[MS2] Ta2NbPt3Al6 in Cmmm (remark: doubtful: it includes the strain energy of another functional's geometry): enthalpy of mixing ΔH_mix from the P4/mmm end members NbPtAl₂ and TaPtAl₂ = 1.091 meV atom⁻¹